According to DFT-HSE06, interstitial B near the interface of HfO2/SiO2 on Si(001) (model 2) (0.0 Å into the amorphous SiO2 from interface 3, the second interface of SiO2 with HfO2, bonded to 2 O at charge +3, bonded to 2 Hf + 1 O at charge -1) (remark: one site in one model; one charge is only metastable; a lower electronic state wasn't relaxed; a little of the charge lies in the stack's own bands; has a partly filled orbital; this method missed its lab check) has an unrelaxed charge transition level (-1 → 0, initial-state geometry) with respect to the valence band top of Si of 0.81 eV, a Franck-Condon shift in the final state of the -1 → 0 charge transition of 0.74 eV and a mass-weighted displacement ΔQ between charge states 0 and -1 of 3.1 amu^½ Å. At the DFT-HSE06 level, Fe interstitial close to the Si(001)/Si4O5N2 interface (0.2 Å into the Si from interface 2, bonded to 1 N + 4 Si at charge +2, bonded to 1 N + 5 Si at charge -1) (remark: one site in one model; one charge is only metastable; includes rebonding) shows an unrelaxed charge transition level (0 → +1, initial-state geometry) with respect to the valence band top of Si of 0.77 eV, a Franck-Condon shift in the final state of the 0 → +1 charge transition of 0.38 eV and a mass-weighted displacement ΔQ between charge states +1 and 0 of 5.0 amu^½ Å. At the DFT-HSE06 level, a Si vacancy near the Si3N4/Si(111) interface (3.7 Å into the Si from interface 1, at a site bonded to 4 Si) (remark: one site in one model; one charge is only metastable; the defect moves or rebonds away from this site; this method missed its lab check) shows an unrelaxed charge transition level (-1 → -2, initial-state geometry) with respect to the valence band top of Si of 1.54 eV, a Franck-Condon shift in the final state of the -1 → -2 charge transition of 0.11 eV, an unrelaxed charge transition level (-2 → -1, initial-state geometry) with respect to the valence band top of Si of 1.29 eV, a Franck-Condon shift in the final state of the -2 → -1 charge transition of 0.15 eV and a mass-weighted displacement ΔQ between charge states -1 and -2 of 1.6 amu^½ Å. At the DFT-HSE06 level, a Si vacancy near the Al2O3/Si(001) interface (0.2 Å into the Si from interface 1, the upper (001) face of Si against Al2O3, at a site bonded to 2 O + 2 Si) (remark: one site in one model; one charge is only metastable; includes a wider rearrangement of the stack; its rebonding leaves an atom further out short of a bond; not converged with the cell's size; this method missed its lab check; includes rebonding) shows an unrelaxed charge transition level (-1 → 0, initial-state geometry) with respect to the valence band top of Si of 0.93 eV, a Franck-Condon shift in the final state of the -1 → 0 charge transition of 0.80 eV and a mass-weighted displacement ΔQ between charge states 0 and -1 of 29.2 amu^½ Å.